Calculated properties

Calculations on the (010) surface of SrLaCuSe3 (P21/m) (10.3 Å film) with HISS+SOC (remark: doubtful: it includes the strain energy of another functional's geometry) yield a surface energy per unit area of 0.72 J/m^2.
Calculations on the (001) surface of Y3Cu2Zn4 (C2/m) (22.7 Å film) with DFT (PBEsol) yield a surface energy per unit area of 1.13 J/m^2.
With r2SCAN meta-GGA, we obtain for the (101) surface of RhSn2 (I4/mcm) (6.4 Å film) a surface energy per unit area of 0.85 J/m^2.
With DFT-LDA, we obtain for the (1 1 0) facet of MnRh2Ga (No. 225) (6.3-Å-thick slab) (remark: doubtful: it includes the strain energy of another functional's geometry) a surface energy per unit area of 2.41 J/m^2.